DFT results

When a strontium dopant on an yttrium site in GaScY (space group P4/nmm) (1 in every 8 substituted) is calculated with r²SCAN, the DOS within ~0.4 eV of EF is 1.042 states/eV per atom.
When In6Mg6Sr (space group C2/m) is calculated with LDA, the DOS within ~0.4 eV of EF is 0.399 states/eV per atom.
When Co substituting for Ti in TiIrSi (space group Pnma) (1 in 8) is calculated with GGA-PBEsol, the DOS within ~0.4 eV of EF is 0.652 states/eV per atom, the DOS spin polarization near EF is 1.07 %, the M_tot per cell is 0.380 μB and the largest atomic spin magnetic moment is 0.431 μB.
When a molybdenum dopant on a ruthenium site in MnRuVZn (space group F-43m) (1 in every 8 substituted) is calculated with r²SCAN (remark: doubtful), the DOS within ~0.4 eV of EF is 0.599 states/eV per atom, the DOS spin polarization near EF is -39.68 %, the M_tot per cell is 18.32 μB and the largest atomic spin magnetic moment is 3.481 μB.
When a carbon dopant on a nitrogen site in HfMoN (space group P3m1) (1 in every 9 substituted) is calculated with optB88-vdW, the DOS within ~0.4 eV of EF is 0.363 states/eV per atom.
When Ti3IrO (space group I4/mcm) is calculated with PBEsol+U, the DOS within ~0.4 eV of EF is 0.674 states/eV per atom.
We ran HSE on neutral interstitial zirconium in CuHfZr2 (space group P4/mmm) (32 atoms/cell) and found that its DOS within ~0.4 eV of EF is 0.755 states/eV per atom.
We ran r²SCAN on a neutral vacancy on the lanthanum sublattice (14-fold site) in La5OSi3 (space group Fmmm) (36 atoms/cell) and found that its DOS within ~0.4 eV of EF is 0.665 states/eV per atom.
We ran r2SCAN+SOC on neutral interstitial fluorine in F3PdTl (space group Pm-3m) (40 atoms/cell) and found that its DOS within ~0.4 eV of EF is 0.279 states/eV per atom.
We ran optPBE-vdW on a sulfur dopant on a selenium site (next to 1 Mo and 2 Ti) in a sheet of MoSe8Ti2Zr (1 in every 16 substituted) and found that its DOS within ~0.4 eV of EF is 0.445 states/eV per atom, its DOS spin polarization near EF is 15.86 %, its M_tot per cell is 3.542 μB and its largest atomic spin magnetic moment is 1.235 μB.
We ran r²SCAN on Sr substituting for Ca (4-fold site) in Ca5Sn3H (space group Fmmm) (1 in 20) and found that its DOS within ~0.4 eV of EF is 0.449 states/eV per atom.
When a neutral vacancy on the molybdenum sublattice in MoTa2 (space group I4/mmm) (27 atoms/cell) is calculated with GGA-PBEsol, the DOS within ~0.4 eV of EF is 0.905 states/eV per atom.
We ran SOGGA on Al4NiPt2Ru (space group I4/mmm) and found that its DOS within ~0.4 eV of EF is 0.333 states/eV per atom.
When Y2Ga3Al3 (space group R-3m) is calculated with HSE, the DOS within ~0.4 eV of EF is 0.295 states/eV per atom.
When Co2PdY4 (space group C2/m) is calculated with HSE, the DOS within ~0.4 eV of EF is 0.431 states/eV per atom.
When a neutral vacancy on the nitrogen sublattice (site 1 of 5) in CN5Ta5W (space group Pm) (24 atoms/cell) is calculated with HSE, the DOS within ~0.4 eV of EF is 0.178 states/eV per atom.
We ran GGA-PBEsol on NbO6Sr2Ta (space group P4/mmm) and found that its DOS within ~0.4 eV of EF is 0.242 states/eV per atom.
We ran r²SCAN on a niobium dopant on a tungsten site (site 1 of 3) in Rh5W3 (space group Amm2) (1 in every 12 substituted) and found that its DOS within ~0.4 eV of EF is 0.732 states/eV per atom.
We ran HSE12s on a neutral vacancy on the iridium sublattice (site 2 of 3) in CoIr2Mo (space group Amm2) (32 atoms/cell) and found that its DOS within ~0.4 eV of EF is 0.472 states/eV per atom, its DOS spin polarization near EF is 4.99 % and its largest atomic spin magnetic moment is 2.402 μB.
We ran r²SCAN on a neutral vacancy on the platinum sublattice in Co4NbPt (space group F-43m) (24 atoms/cell) and found that its DOS within ~0.4 eV of EF is 0.890 states/eV per atom, its DOS spin polarization near EF is -54.22 %, its M_tot per cell is 24.23 μB and its largest atomic spin magnetic moment is 1.819 μB.
We ran r²SCAN on Sc6BSe5 (space group C2/m) and found that its DOS within ~0.4 eV of EF is 0.435 states/eV per atom.
We ran HSE on neutral interstitial nickel in GaNi5Se8 (space group I-4m2) (28 atoms/cell) and found that its DOS within ~0.4 eV of EF is 0.486 states/eV per atom.
We ran GGA-PBEsol on ZrTi4N5 (space group I4/m) and found that its DOS within ~0.4 eV of EF is 0.425 states/eV per atom.
We ran MS-PBEl on phi-AgIn2 (space group I4/mcm) (remark: doubtful) and found that its DOS within ~0.4 eV of EF is 0.352 states/eV per atom.
We ran TM on In2Se (space group P6_3/mmc) (remark: doubtful) and found that its DOS within ~0.4 eV of EF is 0.300 states/eV per atom.
We ran r²SCAN on Cd4FeOSe4 (space group I-4) (remark: doubtful) and found that its DOS within ~0.4 eV of EF is 0.132 states/eV per atom.
We ran r²SCAN on La5Tl3 (space group I4/mcm) and found that its DOS within ~0.4 eV of EF is 0.971 states/eV per atom.
When Cu7Ni5 (space group P3m1) is calculated with HISS, the DOS within ~0.4 eV of EF is 0.215 states/eV per atom, the DOS spin polarization near EF is 0.15 % and the largest atomic spin magnetic moment is 1.200 μB.
We ran r2SCAN+rVV10 on Co3CuNi (space group Cm) and found that its DOS within ~0.4 eV of EF is 0.799 states/eV per atom, its DOS spin polarization near EF is -66.60 %, its largest atomic spin magnetic moment is 1.963 μB and its ΔE_mix vs. I4/m Co4Ni and I4/m Cu4Ni is 65.87 meV/atom.
When FeMn10Os (space group P1) is calculated with vdW-DF-cx, the DOS within ~0.4 eV of EF is 1.289 states/eV per atom.
We ran TM on a neutral vacancy on the zirconium sublattice in Al8NiZr2 (space group P4/mmm) (33 atoms/cell) and found that its DOS within ~0.4 eV of EF is 0.353 states/eV per atom.
When Ba2SrCa (space group P4mm) is calculated with HSE, the DOS within ~0.4 eV of EF is 1.111 states/eV per atom.